First-principles data

Crystal	Space group	Method	Mixing enthalpy with respect to C2/c Ba<sub>2</sub>C<sub>2</sub>Br and C2/c Ba<sub>2</sub>C<sub>2</sub>Cl [meV per atom]
Ba<sub>4</sub>C<sub>4</sub>BrCl	C2, no. 5	DFT-PBEsol	1.963